First-principles data

SOGGA gives KRbTiBrCl5 (Imm2) (remark: doubtful: the cell and its end members may not have kept one structure) a mixing enthalpy with respect to I4mm Rb2TiBrCl5 and I4mm K2TiBrCl5 of 0.685 meV per atom.